Calculated properties

formula & symmetry & system & theory & remark & result \\
\hline
GaNb$_2$Rh & #47 & - & WC & - & density of states within about 0.2 eV of the Fermi level 0.604 states/eV per atom \\
Ge$_2$Pd$_2$Sr & #139 & (100)-oriented surface, 4.4 Å film & r2SCAN & - & density of states within about 0.2 eV of the Fermi level 0.602 states/eV per atom \\
YMnAs₂ & No. 129 & - & PBE & - & density of states within about 0.2 eV of the Fermi level 0.420 states/eV per atom; spin polarisation near the Fermi level 1.53 %; largest spin moment on one atom 1.875 μB \\
CoGe$_2$Ni & #26 & (010)-oriented surface, 11.9 Å film & LDA & - & density of states within about 0.2 eV of the Fermi level 0.409 states/eV per atom \\
Hg$_2$Na & - & film, in (10$\bar{1}$0) orientation,, about 14 Å thick, with Al for the outermost Hg & revPBE & doubtful & density of states within about 0.2 eV of the Fermi level 0.446 states/eV per atom \\
Cu & - & film, in (110) orientation,, about 9 Å thick & LDA & - & density of states within about 0.2 eV of the Fermi level 0.283 states/eV per atom \\
ScS & - & (110) film, about 9 Å thick & LDA & - & density of states within about 0.2 eV of the Fermi level 0.687 states/eV per atom \\
ZrTiNbN3 & Imm2 & - & PBEsol & - & density of states within about 0.2 eV of the Fermi level 0.389 states/eV per atom \\
AgAl$_6$ & #12 & (100)-oriented surface, 13.0 Å film & PBE & - & density of states within about 0.2 eV of the Fermi level 0.434 states/eV per atom \\
CoTi & #221 & (110)-oriented surface, 6.2 Å film & LDA & - & density of states within about 0.2 eV of the Fermi level 0.771 states/eV per atom; largest spin moment on one atom 0.000 μB \\
HfTiC2 & P4/mmm & (110) surface, 8.9 Å film & PBE & - & density of states within about 0.2 eV of the Fermi level 0.172 states/eV per atom \\
TaC & - & (001) film, about 9 Å thick, with Ti for the outermost Ta & LDA & - & density of states within about 0.2 eV of the Fermi level 0.271 states/eV per atom \\